First-principles data

1. B2 YZn (space group Pm-3m): r2SCAN meta-GGA density of states N(E) averaged over approximately EF ± 0.4 eV 0.779 states/eV per atom
2. ZrHg (space group P4/mmm), Hf substituting for Zr, 1 in 16: HSE06 hybrid DFT ΔE_sub 0.28 eV
3. In5YLa4(1 1 0) (space group P4/mmm), film thickness 8.1 Å: HSE06 hybrid DFT (remark: doubtful: it includes the strain energy of another functional's geometry) γ_surf 0.91 J/m2
4. Zn3La2Ca (space group P4/mmm): r2SCAN meta-GGA bulk elastic modulus 43 GPa